monoclinic (P21/c) Hf0.5Zr0.5O2, clamped to the polar phase's (001) plane at 0% biaxial strain, in its own lowest orientation, one quasi-random Hf16Zr16O64 cell / PBEsol (remark: not checked against measurements) / mean static dielectric constant at fixed strain: 19.4 / static ε^S$_{33}$ in the film frame, long axis along the normal and twofold axis in the plane: 16.1 / average ion-clamped dielectric constant ε$_{∞}$: 5.16 / smallest eigenvalue of the static ε$_{r}$ tensor at zero strain change: 15.8 / intermediate principal value of the clamped static dielectric tensor: 20.7 / highest principal static k value at fixed strain: 21.8